Calculated properties

According to r²SCAN + T-matrix and Boltzmann transport, Niᵢ in monoclinic Ga₂O₃ (q=+2, 2 unpaired e⁻, no carrier–phonon scattering, n_def = 1×10²⁰ cm⁻³, b<c<a) (remark: this method missed its lab check on dopants that give free carriers; the defect's scattering is probably a little low; leaves out scattering by the defect's spin or reorientation) has a κ_L along a at 300 K of 11.1 W/(m K), a κ_L along b at 300 K of 16.8 W/(m K) and a lattice thermal conductivity κ_L along c* at 300 K of 14.4 W/(m K). At the r²SCAN + T-matrix and Boltzmann transport level, Ru on Al's site in wurtzite AlN in P63mc (charge -2, 3 unpaired electrons, no free-carrier scattering, 1e20 defects/cm³, averaged over directions) (remark: this method missed its lab check on dopants that give free carriers; the defect's scattering is probably a little low; leaves out scattering by the defect's spin or reorientation) shows a lattice thermal conductivity at 300 K with defect scattering from force-constant changes only of 147 W/(m K). At the r²SCAN + T-matrix and Boltzmann transport level, Cu on Sn's site in rutile SnO2 in P42/mnm (charge -1, 2 unpaired electrons, no free-carrier scattering, 1e20 defects/cm³, averaged over directions) (remark: this method missed its lab check on dopants that give free carriers; leaves out scattering by the defect's spin or reorientation) shows a lattice thermal conductivity κ_L at 300 K in the mass-only approximation for defect scattering of 43.4 W/(m K). According to HSE06 (partly with r²SCAN force constants) + T-matrix and Boltzmann transport, W_{C} in 4H-SiC (4H phase, 1×10²⁰ cm⁻³ of off-center W_C(h) in the +2 charge state, akin to a vacancy-interstitial complex, without electron-phonon scattering, orientationally averaged) (remark: the same calculation in r2SCAN missed its lab check on dopants that give free carriers; the defect's scattering is probably a little low; from a small supercell, whose images affect the defect strongly) has a lattice thermal conductivity at 300 K with a boundary scattering length of 20 nm of 20.0 W/(m K), a lattice thermal conductivity at 300 K with a boundary scattering length of 100 nm of 33.6 W/(m K) and a lattice thermal conductivity at 300 K with a boundary scattering length of 1000 nm of 44.7 W/(m K). According to r²SCAN + T-matrix and Boltzmann transport, Au_{In} in cubic In₂O₃ (S₆ site of the In sublattice, no net charge, 1x10^20 defects per cm^3) (remark: this method missed its lab check) has a lattice thermal conductivity at 300 K with a boundary scattering length of 20 nm of 3.49 W/(m K), a lattice thermal conductivity at 300 K with a boundary scattering length of 100 nm of 5.65 W/(m K) and a lattice thermal conductivity at 300 K with a boundary scattering length of 1000 nm of 9.36 W/(m K). According to r²SCAN + T-matrix and Boltzmann transport, interstitial Fe in beta-Si3N4 in P63/m (neutral, 2 unpaired electrons, 1e20 defects/cm³) (remark: this method missed its lab check; leaves out scattering by the defect's spin or reorientation; may not be converged in the phonon mesh; this method makes the pure crystal's conductivity far too high; rough, as an atom is too loosely held to be harmonic) has a lattice thermal conductivity perpendicular to the c axis at 300 K of 85.0 W/(m K) and a κ_L ∥ c at 300 K of 201 W/(m K). According to r²SCAN + T-matrix and Boltzmann transport, a substitutional erbium dopant in diamond (C) (charge state +1, free-carrier scattering neglected) (remark: this method missed its lab check on dopants that give free carriers; may not be converged in the phonon mesh; rough, as it's largely extrapolated to long waves; rough, as its electronic state depends on the k-points; its structure depends on the supercell's size) has a lattice part of the thermal conductivity at 300 K with 1 × 10²¹ defects per cm³ of 54.3 W/(m K). According to r²SCAN + T-matrix and Boltzmann transport, H_{P} in cubic BP (1E20 defects/cm3 of charge +2, H relaxes away from the ideal site, phonon scattering by carriers not included) (remark: this method missed its lab check on dopants that give free carriers) has a lattice thermal conductivity κ_L at 300 K in the mass-only approximation for defect scattering of 328 W/(m K) and a lattice thermal conductivity at 300 K with defect scattering from force-constant changes only of 120 W/(m K). According to HSE06 (partly with r²SCAN force constants) + T-matrix and Boltzmann transport, a K-on-Zn substitution in wurtzite zinc(II) oxide in P6<sub>3</sub>mc (charge -1, no free-carrier scattering, 1e20 defects/cm³) (remark: the same calculation in r2SCAN missed its lab check on dopants that give free carriers; the defect's scattering is probably a little low) has a lattice thermal conductivity perpendicular to the c axis at 300 K of 34.4 W/(m K) and a κ_L ∥ c at 300 K of 35.3 W/(m K). At the PBEsol (partly with r²SCAN force constants) + T-matrix and Boltzmann transport level, N_{Te} in zinc-blende ZnTe (defect charge -1, concentration 1e20 cm⁻³, carrier-phonon scattering not included) (remark: the same calculation in r2SCAN missed its lab check on dopants that give free carriers; the defect's scattering is probably a little low) shows a lattice thermal conductivity at 300 K with a boundary scattering length of 20 nm of 2.27 W/(m K), a lattice thermal conductivity at 300 K with a boundary scattering length of 100 nm of 4.54 W/(m K) and a lattice thermal conductivity at 300 K with a boundary scattering length of 1000 nm of 9.37 W/(m K). At the r²SCAN + T-matrix and Boltzmann transport level, Bi on Ga's site in wurtzite GaN in P63mc (charge +2, no free-carrier scattering, 1e20 defects/cm³, averaged over directions) (remark: this method missed its lab check on dopants that give free carriers; the defect's scattering is probably a little low) shows a lattice thermal conductivity at 300 K with a boundary scattering length of 20 nm of 15.6 W/(m K), a lattice thermal conductivity at 300 K with a boundary scattering length of 100 nm of 31.9 W/(m K) and a lattice thermal conductivity at 300 K with a boundary scattering length of 1000 nm of 53.0 W/(m K). According to HSE06 (partly with r²SCAN force constants) + T-matrix and Boltzmann transport, Ti_{In} in hexagonal InN (defect charge +1, concentration 1e20 cm⁻³, carrier-phonon scattering not included) (remark: the same calculation in r2SCAN missed its lab check on dopants that give free carriers; the defect's scattering is probably a little low; from a small supercell, whose images affect the defect strongly) has a lattice thermal conductivity perpendicular to the c axis at 300 K of 73.7 W/(m K) and a κ_L ∥ c at 300 K of 77.2 W/(m K). According to PBEsol (partly with r²SCAN force constants) + T-matrix and Boltzmann transport, Ge_{Al} in cubic AlSb (q = -1, Ge relaxed into a vacancy–Ge_i-like complex, phonon–electron scattering omitted, n_def = 1 × 10^20 cm^-3) (remark: the same calculation in r2SCAN missed its lab check on dopants that give free carriers; the defect's scattering is probably a little low; from a small supercell, whose images affect the defect strongly) has a lattice thermal conductivity at 300 K with defect scattering from force-constant changes only of 15.3 W/(m K). At the HSE06 (partly with r²SCAN force constants) + T-matrix and Boltzmann transport level, Alᵢ in B1 MgO (defect charge +1, concentration 1e20 cm⁻³, carrier-phonon scattering not included) (remark: the same calculation in r2SCAN missed its lab check on dopants that give free carriers; the defect's scattering is probably a little low) shows a κ_lat at 300 K with defect-induced IFC changes alone (defect mass set to zero) of 30.3 W/(m K). At the r²SCAN + T-matrix and Boltzmann transport level, Br_{Si} in diamond cubic Si in Fd3̄m (net charge: +2, unpaired electrons: 1, free-carrier scattering omitted) (remark: this method missed its lab check on dopants that give free carriers; leaves out scattering by the defect's spin or reorientation; rough, as it's largely extrapolated to long waves; rough, as an atom is too loosely held to be harmonic) shows a lattice part of the thermal conductivity at 300 K with 1 × 10²¹ defects per cm³ of 17.0 W/(m K). According to PBEsol (partly with r²SCAN force constants) + T-matrix and Boltzmann transport, La_{Zn} in ZnInGaO₄ in R3m (ordered model, q = +1, n_def = 1×10²⁰ cm⁻³, without phonon-carrier scattering) (remark: the same calculation in r2SCAN missed its lab check on dopants that give free carriers; the defect's scattering is probably a little low; the real, disordered material conducts heat much less well) has a κ_L ∥ c at 300 K of 9.88 W/(m K). At the HSE06 (partly with r²SCAN force constants) + T-matrix and Boltzmann transport level, Mo_{B} in cubic BAs (1 × 10²⁰ cm⁻³ neutral defects, each with 1 unpaired spin) (remark: the same calculation in r2SCAN missed its lab check; leaves out scattering by the defect's spin or reorientation; rough, as its electronic state depends on the k-points) shows a lattice thermal conductivity κ_L at 300 K in the mass-only approximation for defect scattering of 185 W/(m K) and a lattice thermal conductivity at 300 K with defect scattering from force-constant changes only of 149 W/(m K). According to HSE06 (partly with r²SCAN force constants) + T-matrix and Boltzmann transport, Al_{Zn} in zinc-blende ZnSe in F4̄3m (defect charge +1, concentration 1e20 cm⁻³, carrier-phonon scattering not included) (remark: the same calculation in r2SCAN missed its lab check on dopants that give free carriers; the defect's scattering is probably a little low) has a lattice thermal conductivity at 300 K with a boundary scattering length of 20 nm of 3.71 W/(m K), a lattice thermal conductivity at 300 K with a boundary scattering length of 100 nm of 7.19 W/(m K) and a lattice thermal conductivity at 300 K with a boundary scattering length of 1000 nm of 11.9 W/(m K). At the r²SCAN + T-matrix and Boltzmann transport level, Wᵢ in BN in F4̄3m (N_defect = 1E+20 cm-3, zero defect charge) (remark: this method missed its lab check) shows a lattice thermal conductivity at 300 K with a boundary scattering length of 20 nm of 41.9 W/(m K), a lattice thermal conductivity at 300 K with a boundary scattering length of 100 nm of 74.0 W/(m K) and a lattice thermal conductivity at 300 K with a boundary scattering length of 1000 nm of 98.1 W/(m K). At the r²SCAN + T-matrix and Boltzmann transport level, N_{Sb} in GaSb-I (N_defect = 1E+20 cm-3, zero defect charge) (remark: this method missed its lab check) shows a lattice thermal conductivity at 300 K with a boundary scattering length of 20 nm of 3.34 W/(m K), a lattice thermal conductivity at 300 K with a boundary scattering length of 100 nm of 6.86 W/(m K) and a lattice thermal conductivity at 300 K with a boundary scattering length of 1000 nm of 14.2 W/(m K). According to HSE06 (partly with r²SCAN force constants) + T-matrix and Boltzmann transport, Fᵢ in m-HfO₂ (charge state -1, free-carrier scattering neglected, directionally averaged) (remark: the same calculation in r2SCAN missed its lab check on dopants that give free carriers; the defect's scattering is probably a little low; the host's anharmonic force constants fit less well than usual) has a lattice thermal conductivity at 300 K for a defect concentration of 1 × 10¹⁷ cm⁻³ of 13.1 W/(m K), a k_L (300 K, defect conc. 1e18 cm⁻³) of 13.0 W/(m K), a lattice heat conductivity for 1 × 10¹⁹ defects per cubic centimeter at 300 K of 12.7 W/(m K), a lattice heat conductivity for 1 × 10²⁰ defects per cubic centimetre at 300 K of 10.6 W/(m K) and a lattice part of the thermal conductivity at 300 K with 1 × 10²¹ defects per cm³ of 5.77 W/(m K). At the HSE06 (partly with r²SCAN force constants) + T-matrix and Boltzmann transport level, interstitial Au in zinc-blende InP in F-43m (charge +1, no free-carrier scattering, 1e20 defects/cm³) (remark: the same calculation in r2SCAN missed its lab check on dopants that give free carriers; the defect's scattering is probably a little low; rough, as an atom is too loosely held to be harmonic) shows a lattice thermal conductivity at 300 K with a boundary scattering length of 20 nm of 3.19 W/(m K), a lattice thermal conductivity at 300 K with a boundary scattering length of 100 nm of 5.82 W/(m K) and a lattice thermal conductivity at 300 K with a boundary scattering length of 1000 nm of 9.10 W/(m K). According to HSE06 (partly with r²SCAN force constants) + T-matrix and Boltzmann transport, Fe on Al's site in α-Al2O3 in R-3c (charge +1, 2 unpaired electrons, no free-carrier scattering, 1e20 defects/cm³, averaged over directions) (remark: the same calculation in r2SCAN missed its lab check on dopants that give free carriers; leaves out scattering by the defect's spin or reorientation; the change in the bonds probably reaches beyond the atoms calculated) has a lattice thermal conductivity κ_L at 300 K in the mass-only approximation for defect scattering of 34.6 W/(m K). At the r²SCAN + T-matrix and Boltzmann transport level, C_{O} in rutile GeO₂ (q = -1, 1 unpaired spin, defect density 1e20 cm⁻³, without phonon-carrier scattering) (remark: this method missed its lab check on dopants that give free carriers; the defect's scattering is probably a little low; leaves out scattering by the defect's spin or reorientation) shows a lattice thermal conductivity perpendicular to the c axis at 300 K of 41.0 W/(m K) and a κ_L ∥ c at 300 K of 64.8 W/(m K).